r2SCAN meta-GGA gives Na3La9O3(BO3)8 (space group P-62m) (600 K) a lattice thermal conductivity of 1.4 W/(m K), an isotopically pure lattice thermal conductivity of 1.5 W/(m K), a lattice thermal conductivity in 100 nm grains of 1.3 W/(m K), a lattice thermal diffusivity of 0.50 mm²/s, an isochoric heat capacity of 2.86 MJ/(m³ K) and a heat capacity weighted anharmonic linewidth percent of frequency of 7.2.

r²SCAN+rVV10 gives K2AgAuTe2 (space group P-6m2) (300 K) a lattice thermal conductivity of 1.1 W/(m K), an isotopically pure lattice thermal conductivity of 1.1 W/(m K), a lattice thermal conductivity in 100 nm grains of 0.80 W/(m K), a lattice thermal diffusivity of 0.86 mm²/s, an isochoric heat capacity of 1.33 MJ/(m³ K) and a heat capacity weighted anharmonic linewidth percent of frequency of 4.5.

r2SCAN meta-GGA predicts that Hg2Mo2O7 (space group P-1) (600 K) has a lattice thermal conductivity (a) of 1.7 W/(m K), a lattice thermal conductivity (b) of 1.3 W/(m K) and a lattice thermal conductivity (c) of 1.6 W/(m K).

r2SCAN meta-GGA gives BeZnSn2As4 (space group I-4) (at 300 K) a lattice thermal conductivity (a) of 19 W/(m K), a lattice thermal conductivity (b) of 19 W/(m K) and a lattice thermal conductivity (c) of 17 W/(m K).

r2SCAN meta-GGA predicts that Sr2Sn (space group Pnma) (300 K) has a lattice thermal conductivity of 1.1 W/(m K), an isotopically pure lattice thermal conductivity of 1.1 W/(m K), a lattice thermal conductivity in 100 nm grains of 0.86 W/(m K), a lattice thermal diffusivity of 1.0 mm²/s, an isochoric heat capacity of 1.06 MJ/(m³ K) and a heat capacity weighted anharmonic linewidth percent of frequency of 2.0.

r2SCAN meta-GGA predicts that copper thiophosphate (space group Pmn2_1) (300 K) has a lattice thermal conductivity of 4.7 W/(m K), an isotopically pure lattice thermal conductivity of 4.7 W/(m K), a lattice thermal conductivity in 100 nm grains of 2.1 W/(m K), a lattice thermal diffusivity of 2.2 mm²/s, an isochoric heat capacity of 2.14 MJ/(m³ K) and a heat capacity weighted anharmonic linewidth percent of frequency of 3.1.

r²SCAN+rVV10 gives K2VAs2 (space group Ibam) (at 300 K) a lattice thermal conductivity (a) of 1.2 W/(m K), a lattice thermal conductivity (b) of 0.99 W/(m K) and a lattice thermal conductivity (c) of 4.3 W/(m K).

r²SCAN+U gives ferric selenite (space group P6_3/m) (600 K) a lattice thermal conductivity (a) of 0.99 W/(m K), a lattice thermal conductivity (b) of 0.99 W/(m K) and a lattice thermal conductivity (c) of 2.9 W/(m K).

r²SCAN+U predicts that ZnMn2O6 (space group P-31m) (at 600 K) (remark: metallic, and in good metals electrons carry most of the heat; the lattice part leaves out scattering by electrons, so may be too high) has a lattice thermal conductivity (a) of 4.1 W/(m K), a lattice thermal conductivity (b) of 4.1 W/(m K) and a lattice thermal conductivity (c) of 2.0 W/(m K).

r2SCAN meta-GGA predicts that Ba4Ir3TaO12 (space group R-3m) (600 K) has a lattice thermal conductivity (a) of 2.2 W/(m K), a lattice thermal conductivity (b) of 2.2 W/(m K) and a lattice thermal conductivity (c) of 2.9 W/(m K).

r2SCAN meta-GGA predicts that BaRhIrO6 (space group P312) (at 300 K) has a lattice thermal conductivity (a) of 5.4 W/(m K), a lattice thermal conductivity (b) of 5.4 W/(m K) and a lattice thermal conductivity (c) of 2.2 W/(m K).

r2SCAN meta-GGA gives LaBi2O4I (space group P4/mmm) (300 K) a lattice thermal conductivity of 4.8 W/(m K), an isotopically pure lattice thermal conductivity of 4.8 W/(m K), a lattice thermal conductivity in 100 nm grains of 3.8 W/(m K), a lattice thermal diffusivity of 2.6 mm²/s, an isochoric heat capacity of 1.85 MJ/(m³ K) and a heat capacity weighted anharmonic linewidth percent of frequency of 3.5.

r²SCAN+rVV10 predicts that chalcopyrite CuGaTe2 (space group I-42d) (at 600 K) has a lattice thermal conductivity (a) of 5.6 W/(m K), a lattice thermal conductivity (b) of 5.6 W/(m K) and a lattice thermal conductivity (c) of 5.6 W/(m K).

r²SCAN+rVV10 predicts that magnesium tungstate (space group C2/c) (600 K) has a lattice thermal conductivity of 2.7 W/(m K), an isotopically pure lattice thermal conductivity of 2.7 W/(m K), a lattice thermal conductivity in 100 nm grains of 2.4 W/(m K), a lattice thermal diffusivity of 0.84 mm²/s, an isochoric heat capacity of 3.21 MJ/(m³ K) and a heat capacity weighted anharmonic linewidth percent of frequency of 6.1.

r2SCAN meta-GGA gives Na4MgGe2Se6 (space group C2) (300 K) a lattice thermal conductivity (a) of 1.2 W/(m K), a lattice thermal conductivity (b) of 0.95 W/(m K) and a lattice thermal conductivity (c) of 0.81 W/(m K).

r²SCAN+U predicts that NiGeTeO6 (space group P-31c) (at 300 K) has a lattice thermal conductivity of 14 W/(m K), an isotopically pure lattice thermal conductivity of 15 W/(m K), a lattice thermal conductivity in 100 nm grains of 8.3 W/(m K), a lattice thermal diffusivity of 5.1 mm²/s, an isochoric heat capacity of 2.77 MJ/(m³ K) and a heat capacity weighted anharmonic linewidth percent of frequency of 1.0.